At the transition-state theory on optB88-vdW//r2SCAN+rVV10 level, TaCl5 adsorbed on W (110), bare (at a gas pressure of 10 Pa, in a 1.13 nm² simulation cell) (remark: not checked against measurements) shows a log10 of the equilibrium fractional coverage by the intact molecule, ignoring reactions (250 °C) of 0.0. According to transition-state theory on optB88-vdW//r2SCAN+rVV10, SiH2Cl2 adsorbed on amorphous Al2O3 with 7.2 OH/nm² (at a gas pressure of 10 Pa, in a 1.11 nm² simulation cell) (remark: not checked against measurements; includes a surface proton's move; one patch of a glass that a learned potential made; the slab has a lower form) has a log10 of the equilibrium fractional coverage by the intact molecule, ignoring reactions (250 °C) of -4.2.